DFT results

We ran HISS on a two-dimensional crystal of Hf2NbTe6 and found that its average DOS within approximately ±0.4 eV of the Fermi level is 0.385 states/eV per atom.
When the BaBe2N2(101) surface in No. 140 (thickness t = 9.3 Å) is calculated with PBEsol+D3 (remark: doubtful: it includes the strain energy of another functional's geometry), the surface energy γ is 1.3 J/m2.
We ran HSE06 on a neutral Y-on-Ra antisite in Ra2YOsO6 in I4/mmm (40-atom cell) (remark: not the ground state) and found that its calculated widest DOS gap near the Fermi level EF is 1.572 eV, its calculated HOMO-LUMO gap is 0.000 eV, its cell spin magnetic moment is 11 Bohr magnetons and its largest atomic spin magnetic moment is 2.040 Bohr magnetons.
When a two-dimensional crystal of TlGeF2Br in No. 11 (1 ML) is calculated with TM (remark: doubtful: it includes the strain energy of another functional's geometry), the enthalpy of formation is -1.6 eV/atom.
When HfTi3C2N2 in No. 160 is calculated with r2SCAN, the average DOS within approximately ±0.2 eV of the Fermi level is 0.318 states/eV per atom.
We ran HISS on the point defect Nb(Si) in sinoite (Si2N2O) (substitution level 1/16) and found that its calculated HOMO-LUMO gap is 3.021 eV and its cell spin magnetic moment is 1 Bohr magnetons.
When the MgZrTiO5(001) surface in No. 12 (thickness t = 10.2 Å) is calculated with rMS-RPBEl, the electron affinity is 3.4 eV.
We ran r2SCAN on the Ti2Nb3N5(001) surface in No. 12 (thickness t = 9.7 Å) and found that its mean nearest-neighbour (NN) spacing is 2.046 angstrom, its slab thickness d between the centres of the outermost atoms is 8.732 angstrom and its shortest interatomic distance d_min is 1.907 angstrom.
When the (100) surface of Y2IrNiAl in Imm2 (4.1 Å film) is calculated with r2SCAN (remark: doubtful), the average DOS within approximately ±0.2 eV of the Fermi level is 0.652 states/eV per atom.
We ran PBEsol on a (100) film of Ir8Rh (about 8 Å thick ({110} on the underlying cubic axes), with Au for the outermost Ir) and found that its mean nearest-neighbour (NN) spacing is 2.673 angstrom, its vertical height h between the lowest and highest atoms is 7.047 angstrom and its separation between a replacement atom and the closest atom in the rest of the thin film is 2.778 angstrom.
We ran PET-OMat-S (machine-learned potential) on the point defect Zn(Rh) in RuRhCo in No. 156 (substitution level 1/9) and found that its substitutional energy is -0.1 eV.
When the point defect Au(Mg) in MgBeSi2P4 in No. 82 (substitution level 1/4) is calculated with r2SCAN, the calculated widest DOS gap near the Fermi level EF is 1.217 eV and the calculated HOMO-LUMO gap is 0.000 eV.
We ran HLE16 on In3AlGa2P6 in No. 8 and found that its electron band mass is 0.14 m_e.
When Cs2Rb2OAt2 in I4/mmm is calculated with PET-MAD-S 1.6 (machine-learned potential), the lowest zone-center optical phonon frequency (negative if imaginary) is 27.75 1/cm.
When the neutral point defect Pm(i) in Pm2O3 in No. 164 (calculated in a cell of 30 atoms) is calculated with HSE06 (remark: doubtful; 4f moments left out), the cell spin magnetic moment is 0.500 Bohr magnetons and the largest atomic spin magnetic moment is 0.201 Bohr magnetons.
We ran r²SCAN+D4 on As substituting for P (10-fold site) in Cs3RbCu2P2 in Pm (1 in 8) and found that its substitutional energy is -0.1 eV.
When the BaSrCdAs2(100) surface in No. 36 (thickness t = 6.7 Å) is calculated with r²SCAN+D3(BJ)-ATM, the electron affinity is 3.0 eV.
When the (10-10) surface of WCo4Al in P-3m1 (12.0 Å film) is calculated with HISS (remark: doubtful: it includes the strain energy of another functional's geometry), the surface energy γ is 1.9 J/m2.
When the Yb2OS2(010) surface in No. 14 (thickness t = 13.4 Å) is calculated with r2SCAN (remark: 4f levels left out), the electron affinity is 3.2 eV.
When the LaRhNiAl2(100) surface in No. 129 (thickness t = 4.3 Å) is calculated with BEEF-vdW, the calculated VBM–CBM gap is 0.0 eV.
When the neutral point defect V(W) (site 1 of 3) in TaW5Mo6 in No. 71 (24-atom cell, μi = μi(pure element)) is calculated with r²SCAN+SOC (remark: doubtful: it includes the strain energy of another functional's geometry), the E_form is 4.0 eV.
When the In6GaSn2(100) surface in No. 12 (thickness t = 6.2 Å) is calculated with BEEF-vdW, the WF is 4.3 eV.
We ran HSE12s+SOC on the Sr2HfS4(100) surface in No. 55 (thickness t = 10.9 Å) (remark: doubtful: it includes the strain energy of another functional's geometry) and found that its surface energy γ is 0.9 J/m2.
We ran HSE06 on the Ba4SiCl4(110) surface in No. 12 (thickness t = 13.2 Å) and found that its mean nearest-neighbour (NN) spacing is 3.061 angstrom, its slab thickness d between the centres of the outermost atoms is 12.63 angstrom and its shortest interatomic distance d_min is 2.947 angstrom.
We ran HSE06 on the SiSn(10-10) surface in No. 164 (hydrogen-terminated film, 3.7 Å thick) and found that its electron affinity is 3.0 eV.
We ran HSE12s on the neutral point defect V(Au) in Mg3Au2Zn in No. 123 (calculated in a cell of 24 atoms) and found that its average DOS within approximately ±0.4 eV of the Fermi level is 0.256 states/eV per atom.
We ran PET-OMat-S (machine-learned potential) on Ni5O8 in No. 12 (remark: not the ground state) and found that its shear modulus (VRH average) is 71.96 GPa, its Young's modulus E in the Hill approximation is 177.7 GPa, its Poisson's ratio (Voigt–Reuss–Hill average) is 0.235, its aggregate compressional wave velocity VP is 6.145 km/s, its shear sound speed (polycrystalline) is 3.619 km/s and its Debye temperature from elastic constants is 558.0 K.
We ran r2SCAN on the point defect K(Ba) in BaCu2O2 in No. 141 (substitution level 1/6) and found that its substitutional energy is 2.8 eV.
We ran HSE06 on Ru4Co5 in I4/mmm (remark: doubtful) and found that its atomic volume is 13 Å3/atom.
When the (100) surface of Nb2WSi2 in P4/mbm (9.8 Å film) is calculated with LDA, the average DOS within approximately ±0.2 eV of the Fermi level is 0.558 states/eV per atom.
We ran optB88-vdW on the Cs4ZnAs2(11-20) surface in No. 166 (thickness t = 12.3 Å) and found that its ionization potential (IP) is 1.8 eV.
When the (100) surface of CSi7 in C2/m (7.5 Å film) is calculated with PBEsol, the average DOS within approximately ±0.2 eV of the Fermi level is 0.316 states/eV per atom.